DFT results

compound & symmetry & method & remark & excess enthalpy over a mechanical mixture of P$\bar{3}$m1 SrMg$_{2}$N$_{2}$ and P$\bar{3}$m1 BaMg$_{2}$N$_{2}$ [meV per atom] \\
\hline
trigonal BaSr$_{2}$Mg$_{6}$N$_{6}$ & P$\bar{3}$1m & HSEsol & doubtful: it includes the strain energy of another functional's geometry & 10.87 \\